Simulation summary

HSE06 gives B on C's site next to interstitial C in 4H-SiC (P63mc) (in its lowest form at each charge) (remark: not checked against measurements) a change in charged-state formation energy at E_F = VBM, q = -1, hydrostatic ΔV/V = -1.5% of 335 meV, a change in charged-state formation energy at E_F = VBM, q = -1, hydrostatic ΔV/V = +1.5% of -329 meV, a formation enthalpy change of the defect in charge state -1 with -2% equibiaxial strain in the (001) plane, Fermi energy at the valence-band edge of 748 meV, a formation enthalpy change of the defect in charge state -1 with +2% equibiaxial strain in the (001) plane, Fermi energy at the valence-band edge of -956 meV, a strain-induced shift in formation energy for the lowest-energy defect orientation, uniaxial stress along [100], -1% strain, q = -1, E_F = E_VBM of 25 meV and a strain-induced shift in formation energy for the lowest-energy defect orientation, uniaxial stress along [100], +1% strain, q = -1, E_F = E_VBM of -250 meV.

HSE06 predicts that Nb on C's site in C (Fd-3m) (in its lowest form at each charge) has a change in charged-state formation energy at E_F = VBM, q = -1, hydrostatic ΔV/V = -1.5% of 684 meV, a change in charged-state formation energy at E_F = VBM, q = -1, hydrostatic ΔV/V = +1.5% of -670 meV, a ΔE_f at -2% biaxial strain in the (001) plane, lowest-energy defect orientation, q = -1, E_F = E_VBM of 1452 meV, a ΔE_f at +2% biaxial strain in the (001) plane, lowest-energy defect orientation, q = -1, E_F = E_VBM of -1827 meV, a strain-induced shift in formation energy for the lowest-energy defect orientation, uniaxial stress along [110], -1% strain, q = -1, E_F = E_VBM of 335 meV and a strain-induced shift in formation energy for the lowest-energy defect orientation, uniaxial stress along [110], +1% strain, q = -1, E_F = E_VBM of -459 meV.

PBEsol predicts that Mo on Rh's site in Rh (Fm-3m) (remark: this method missed its lab check) has a formation energy change ΔE_form for a -1.5% hydrostatic change in cell volume of 43 meV, a formation energy change ΔE_form for a +1.5% hydrostatic change in cell volume of -40 meV, a change in defect formation energy at -2% biaxial strain in the (111) plane of 90 meV, a change in defect formation energy at +2% biaxial strain in the (111) plane of -75 meV, a ΔE^f (σ ∥ [100], ε = -1%) of 10 meV and a ΔE^f (σ ∥ [100], ε = +1%) of -11 meV.

HSE06 predicts that B on Al's site next to a vacancy of Al in wurtzite AlN (P63mc) (in its lowest form at each charge) (remark: not checked against measurements) has a change in charged-state formation energy at E_F = VBM, q = -2, hydrostatic ΔV/V = -1.5% of -103 meV, a change in charged-state formation energy at E_F = VBM, q = -2, hydrostatic ΔV/V = +1.5% of 82 meV, a formation enthalpy change of the defect in charge state -2 with -2% equibiaxial strain in the (001) plane, Fermi energy at the valence-band edge of 184 meV, a formation enthalpy change of the defect in charge state -2 with +2% equibiaxial strain in the (001) plane, Fermi energy at the valence-band edge of -385 meV, a strain-induced shift in formation energy for the lowest-energy defect orientation, uniaxial stress along [100], -1% strain, q = -2, E_F = E_VBM of 30 meV and a strain-induced shift in formation energy for the lowest-energy defect orientation, uniaxial stress along [100], +1% strain, q = -2, E_F = E_VBM of -94 meV.

HSE06 gives a Be-on-Ga substitution (BeGa) in beta-Ga2O3 (C2/m, no. 12) (ground-state configuration in each charge state) (remark: not checked against measurements) a change in charged-state formation energy at E_F = VBM, q = -1, hydrostatic ΔV/V = -1.5% of -124 meV, a change in charged-state formation energy at E_F = VBM, q = -1, hydrostatic ΔV/V = +1.5% of 114 meV, a formation enthalpy change of the defect in charge state -1 with -2% equibiaxial strain in the (001) plane, Fermi energy at the valence-band edge of -219 meV, a formation enthalpy change of the defect in charge state -1 with +2% equibiaxial strain in the (001) plane, Fermi energy at the valence-band edge of 102 meV, a ΔE^f (q = -1, E_F = E_v, σ ∥ [100], ε = -1%) of -11 meV and a ΔE^f (q = -1, E_F = E_v, σ ∥ [100], ε = +1%) of 7 meV.

HSE06 predicts that a vanadium-on-La substitution in hexagonal La2O3 (ground-state configuration in each charge state) (remark: the supercell may bias an open shell's anisotropy; not checked against measurements) has a change in charged-state formation energy at E_F = VBM, q = +1, hydrostatic ΔV/V = -1.5% of -8 meV, a change in charged-state formation energy at E_F = VBM, q = +1, hydrostatic ΔV/V = +1.5% of -12 meV, a formation enthalpy change of the defect in charge state +1 with -2% equibiaxial strain in the (001) plane, Fermi energy at the valence-band edge of -372 meV, a formation enthalpy change of the defect in charge state +1 with +2% equibiaxial strain in the (001) plane, Fermi energy at the valence-band edge of 324 meV, a strain-induced shift in formation energy for the lowest-energy defect orientation, uniaxial stress along [100], -1% strain, q = +1, E_F = E_VBM of -4 meV and a strain-induced shift in formation energy for the lowest-energy defect orientation, uniaxial stress along [100], +1% strain, q = +1, E_F = E_VBM of 31 meV.

HSE06 gives a F-on-O substitution (FO) in wurtzite BeO (P63mc, no. 186) (ground-state configuration in each charge state) (remark: not checked against measurements) a change in charged-state formation energy at E_F = VBM, q = -1, hydrostatic ΔV/V = -1.5% of 192 meV, a change in charged-state formation energy at E_F = VBM, q = -1, hydrostatic ΔV/V = +1.5% of -192 meV, a formation enthalpy change of the defect in charge state -1 with -2% equibiaxial strain in the (001) plane, Fermi energy at the valence-band edge of 44 meV, a formation enthalpy change of the defect in charge state -1 with +2% equibiaxial strain in the (001) plane, Fermi energy at the valence-band edge of -272 meV, a strain-induced shift in formation energy for the lowest-energy defect orientation, uniaxial stress along [100], -1% strain, q = -1, E_F = E_VBM of 14 meV and a strain-induced shift in formation energy for the lowest-energy defect orientation, uniaxial stress along [100], +1% strain, q = -1, E_F = E_VBM of -56 meV.

HSE06 gives the F–S complex (F_{i}–S_{Si}) in diamond cubic Si (ground-state configuration in each charge state) a ΔE_f (q = 0) at a hydrostatic volume change ΔV/V_0 = -1.5% of 86 meV, a ΔE_f (q = 0) at a hydrostatic volume change ΔV/V_0 = +1.5% of -88 meV and a change in defect formation energy at -1% strain under uniaxial stress along [110] for charge state 0, most favorable orientation of -44 meV.

PBEsol predicts that an Al substitutional (AlTa) in bcc Ta (remark: this method missed its lab check) has a formation energy change ΔE_form for a -1.5% hydrostatic change in cell volume of -37 meV, a formation energy change ΔE_form for a +1.5% hydrostatic change in cell volume of 32 meV, a change in defect formation energy at -2% biaxial strain in the (110) plane of -81 meV, a change in defect formation energy at +2% biaxial strain in the (110) plane of 15 meV, a ΔE^f (σ ∥ [100], ε = -1%) of -11 meV and a ΔE^f (σ ∥ [100], ε = +1%) of 2 meV.

HSE06 predicts that Co on In's site in bixbyite In2O3 (Ia-3) (in its lowest form at each charge) (remark: the supercell may bias an open shell's anisotropy; not checked against measurements) has a change in charged-state formation energy at E_F = VBM, q = -1, hydrostatic ΔV/V = -1.5% of -56 meV, a change in charged-state formation energy at E_F = VBM, q = -1, hydrostatic ΔV/V = +1.5% of 49 meV, a ΔE_f at -2% biaxial strain in the (001) plane, lowest-energy defect orientation, q = -1, E_F = E_VBM of -121 meV, a ΔE_f at +2% biaxial strain in the (001) plane, lowest-energy defect orientation, q = -1, E_F = E_VBM of 23 meV, a strain-induced shift in formation energy for the lowest-energy defect orientation, uniaxial stress along [110], -1% strain, q = -1, E_F = E_VBM of -21 meV and a strain-induced shift in formation energy for the lowest-energy defect orientation, uniaxial stress along [110], +1% strain, q = -1, E_F = E_VBM of 7 meV.

PBEsol predicts that Pt on W's site in W (Im-3m) (remark: this method missed its lab check) has a formation energy change ΔE_form for a -1.5% hydrostatic change in cell volume of -10 meV, a formation energy change ΔE_form for a +1.5% hydrostatic change in cell volume of 7 meV, a change in defect formation energy at -2% biaxial strain in the (110) plane of -38 meV, a change in defect formation energy at +2% biaxial strain in the (110) plane of -11 meV, a ΔE^f (σ ∥ [100], ε = -1%) of -15 meV and a ΔE^f (σ ∥ [100], ε = +1%) of -10 meV.

HSE06 gives a Pd-on-Ga substitution (PdGa) in wurtzite GaN (P63mc, no. 186) (ground-state configuration in each charge state) (remark: not checked against measurements) a ΔE_f (q = 0) at a hydrostatic volume change ΔV/V_0 = -1.5% of 100 meV, a ΔE_f (q = 0) at a hydrostatic volume change ΔV/V_0 = +1.5% of -97 meV, a strain-induced shift in formation energy under -2% in-plane biaxial strain on (001), charge state q = 0 of 182 meV, a strain-induced shift in formation energy under +2% in-plane biaxial strain on (001), charge state q = 0 of -198 meV, a change in defect formation energy at -1% strain under uniaxial stress along [100] for charge state 0, most favorable orientation of 31 meV and a change in defect formation energy at +1% strain under uniaxial stress along [100] for charge state 0, most favorable orientation of -34 meV.

HSE06 gives the H–N complex (H_{i}–N_{P}) in zinc blende GaP (F-43m, no. 216) (ground-state configuration in each charge state) (remark: not checked against measurements) a change in charged-state formation energy at E_F = VBM, q = -1, hydrostatic ΔV/V = -1.5% of -163 meV, a change in charged-state formation energy at E_F = VBM, q = -1, hydrostatic ΔV/V = +1.5% of 154 meV, a ΔE_f at -2% biaxial strain in the (001) plane, lowest-energy defect orientation, q = -1, E_F = E_VBM of -350 meV, a ΔE_f at +2% biaxial strain in the (001) plane, lowest-energy defect orientation, q = -1, E_F = E_VBM of 92 meV, a strain-induced shift in formation energy for the lowest-energy defect orientation, uniaxial stress along [110], -1% strain, q = -1, E_F = E_VBM of -134 meV and a strain-induced shift in formation energy for the lowest-energy defect orientation, uniaxial stress along [110], +1% strain, q = -1, E_F = E_VBM of 16 meV.

HSE06 predicts that a Cd-on-Si substitution (CdSi) in α-quartz SiO2 (P3221, no. 154) (ground-state configuration in each charge state) (remark: the supercell may bias an open shell's anisotropy; not checked against measurements) has a change in charged-state formation energy at E_F = VBM, q = -1, hydrostatic ΔV/V = -1.5% of 81 meV, a change in charged-state formation energy at E_F = VBM, q = -1, hydrostatic ΔV/V = +1.5% of -82 meV, a formation enthalpy change of the defect in charge state -1 with -2% equibiaxial strain in the (001) plane, Fermi energy at the valence-band edge of 234 meV, a strain-induced shift in formation energy for the lowest-energy defect orientation, uniaxial stress along [100], -1% strain, q = -1, E_F = E_VBM of 1 meV and a strain-induced shift in formation energy for the lowest-energy defect orientation, uniaxial stress along [100], +1% strain, q = -1, E_F = E_VBM of -100 meV.

HSE06 predicts that a Mn-on-Zr substitution (MnZr) in monoclinic ZrO2 (P21/c, no. 14) (ground-state configuration in each charge state) (remark: the supercell may bias an open shell's anisotropy; not checked against measurements) has a change in charged-state formation energy at E_F = VBM, q = -2, hydrostatic ΔV/V = -1.5% of 76 meV, a change in charged-state formation energy at E_F = VBM, q = -2, hydrostatic ΔV/V = +1.5% of -52 meV, a formation enthalpy change of the defect in charge state -2 with -2% equibiaxial strain in the (001) plane, Fermi energy at the valence-band edge of 305 meV, a formation enthalpy change of the defect in charge state -2 with +2% equibiaxial strain in the (001) plane, Fermi energy at the valence-band edge of -228 meV, a ΔE^f (q = -2, E_F = E_v, σ ∥ [100], ε = -1%) of 87 meV and a ΔE^f (q = -2, E_F = E_v, σ ∥ [100], ε = +1%) of -88 meV.

HSE06 gives the vacancy–F complex (VAl–FO) in theta-Al2O3 (C2/m, no. 12) (ground-state configuration in each charge state) (remark: the supercell may bias an open shell's anisotropy; not checked against measurements) a ΔE_f (q = 0) at a hydrostatic volume change ΔV/V_0 = -1.5% of -30 meV, a ΔE_f (q = 0) at a hydrostatic volume change ΔV/V_0 = +1.5% of 16 meV, a strain-induced shift in formation energy under -2% in-plane biaxial strain on (001), charge state q = 0 of -228 meV, a strain-induced shift in formation energy under +2% in-plane biaxial strain on (001), charge state q = 0 of 196 meV, a formation energy relative to the unstrained crystal at -1% strain under [100] uniaxial stress, defect charge 0 of 33 meV and a formation energy relative to the unstrained crystal at +1% strain under [100] uniaxial stress, defect charge 0 of -28 meV.

HSE06 gives a Zn-on-Mg substitution (ZnMg) in rock salt MgO (ground-state configuration in each charge state) (remark: the supercell may bias an open shell's anisotropy; not checked against measurements) a change in charged-state formation energy at E_F = VBM, q = +1, hydrostatic ΔV/V = -1.5% of 19 meV, a change in charged-state formation energy at E_F = VBM, q = +1, hydrostatic ΔV/V = +1.5% of -19 meV, a ΔE_f at -2% biaxial strain in the (001) plane, lowest-energy defect orientation, q = +1, E_F = E_VBM of 16 meV, a ΔE_f at +2% biaxial strain in the (001) plane, lowest-energy defect orientation, q = +1, E_F = E_VBM of -39 meV, a strain-induced shift in formation energy for the lowest-energy defect orientation, uniaxial stress along [110], -1% strain, q = +1, E_F = E_VBM of 25 meV and a strain-induced shift in formation energy for the lowest-energy defect orientation, uniaxial stress along [110], +1% strain, q = +1, E_F = E_VBM of 28 meV.

PBEsol gives a Sb-on-Al substitution (SbAl) in L12 Al3Sc (remark: not checked against measurements) a formation energy change ΔE_form for a -1.5% hydrostatic change in cell volume of 67 meV, a formation energy change ΔE_form for a +1.5% hydrostatic change in cell volume of -66 meV, a formation energy shift under -2% in-plane biaxial strain on (001), energetically preferred orientation of 126 meV, a formation energy shift under +2% in-plane biaxial strain on (001), energetically preferred orientation of -154 meV, a ΔE_form (-1% strain, uniaxial stress ∥ [100], most stable orientation) of 26 meV and a ΔE_form (+1% strain, uniaxial stress ∥ [100], most stable orientation) of -33 meV.

HSE06 predicts that a S-on-N substitution (SN) in beta-Si3N4 (ground-state configuration in each charge state) (remark: not checked against measurements) has a change in charged-state formation energy at E_F = VBM, q = -3, hydrostatic ΔV/V = -1.5% of 38 meV, a change in charged-state formation energy at E_F = VBM, q = -3, hydrostatic ΔV/V = +1.5% of -57 meV, a formation enthalpy change of the defect in charge state -3 with -2% equibiaxial strain in the (001) plane, Fermi energy at the valence-band edge of -478 meV, a formation enthalpy change of the defect in charge state -3 with +2% equibiaxial strain in the (001) plane, Fermi energy at the valence-band edge of 353 meV, a strain-induced shift in formation energy for the lowest-energy defect orientation, uniaxial stress along [100], -1% strain, q = -3, E_F = E_VBM of -125 meV and a strain-induced shift in formation energy for the lowest-energy defect orientation, uniaxial stress along [100], +1% strain, q = -3, E_F = E_VBM of -4 meV.

HSE06 predicts that a C-on-As substitution (CAs) in CuAu-type InGaAs2 (alloy with ordered site occupancies, energetically preferred defect structure taken separately for each charge) (remark: not checked against measurements) has a change in charged-state formation energy at E_F = VBM, q = -1, hydrostatic ΔV/V = -1.5% of -184 meV, a change in charged-state formation energy at E_F = VBM, q = -1, hydrostatic ΔV/V = +1.5% of 177 meV, a formation enthalpy change of the defect in charge state -1 with -2% equibiaxial strain in the (001) plane, Fermi energy at the valence-band edge of -331 meV, a formation enthalpy change of the defect in charge state -1 with +2% equibiaxial strain in the (001) plane, Fermi energy at the valence-band edge of 267 meV, a formation energy at -1% strain under uniaxial stress along [100] (tetragonal axes) relative to the unstrained crystal, charge state -1, energetically most favourable orientation, Fermi level at the valence band maximum of -129 meV and a formation energy at +1% strain under uniaxial stress along [100] (tetragonal axes) relative to the unstrained crystal, charge state -1, energetically most favourable orientation, Fermi level at the valence band maximum of 30 meV.

HSE06 predicts that a Li-on-Zn substitution (LiZn) in Ga1 In1 O4 Zn1 (P2/m, no. 10) (ordered cations, ground-state configuration in each charge state) (remark: the supercell may bias an open shell's anisotropy; not checked against measurements) has a ΔE_f (q = 0) at a hydrostatic volume change ΔV/V_0 = -1.5% of -12 meV, a ΔE_f (q = 0) at a hydrostatic volume change ΔV/V_0 = +1.5% of 2 meV, a strain-induced shift in formation energy under -2% in-plane biaxial strain on (001), charge state q = 0 of -43 meV, a strain-induced shift in formation energy under +2% in-plane biaxial strain on (001), charge state q = 0 of 42 meV, a formation energy relative to the unstrained crystal at -1% strain under [100] uniaxial stress, defect charge 0 of 4 meV and a formation energy relative to the unstrained crystal at +1% strain under [100] uniaxial stress, defect charge 0 of -6 meV.

HSE06 predicts that the H–O complex (H_{i}–O_{As}) in zinc blende GaAs (F-43m, no. 216) (ground-state configuration in each charge state) has a ΔE_f (q = 0) at a hydrostatic volume change ΔV/V_0 = -1.5% of -90 meV, a ΔE_f (q = 0) at a hydrostatic volume change ΔV/V_0 = +1.5% of 84 meV, an E_f(ε) − E_f(0) for charge state q = 0, biaxial strain ε = +2% in the (001) plane, most favorable orientation of 101 meV, a change in defect formation energy at -1% strain under uniaxial stress along [110] for charge state 0, most favorable orientation of -98 meV and a change in defect formation energy at +1% strain under uniaxial stress along [110] for charge state 0, most favorable orientation of -37 meV.

HSE06 predicts that a N-on-O substitution (NO) in rutile GeO2 (P42/mnm, no. 136) (ground-state configuration in each charge state) (remark: not checked against measurements) has a change in charged-state formation energy at E_F = VBM, q = -1, hydrostatic ΔV/V = -1.5% of 69 meV, a change in charged-state formation energy at E_F = VBM, q = -1, hydrostatic ΔV/V = +1.5% of -68 meV, a formation enthalpy change of the defect in charge state -1 with -2% equibiaxial strain in the (001) plane, Fermi energy at the valence-band edge of 127 meV, a formation enthalpy change of the defect in charge state -1 with +2% equibiaxial strain in the (001) plane, Fermi energy at the valence-band edge of -114 meV, a ΔE^f (q = -1, E_F = E_v, σ ∥ [100], ε = -1%) of 23 meV and a ΔE^f (q = -1, E_F = E_v, σ ∥ [100], ε = +1%) of -11 meV.

HSE06 predicts that a N-on-O substitution (NO) in anatase TiO2 (ground-state configuration in each charge state) (remark: not checked against measurements) has a change in charged-state formation energy at E_F = VBM, q = -1, hydrostatic ΔV/V = -1.5% of 33 meV, a formation enthalpy change of the defect in charge state -1 with -2% equibiaxial strain in the (001) plane, Fermi energy at the valence-band edge of 177 meV and a strain-induced shift in formation energy for the lowest-energy defect orientation, uniaxial stress along [100], -1% strain, q = -1, E_F = E_VBM of 17 meV.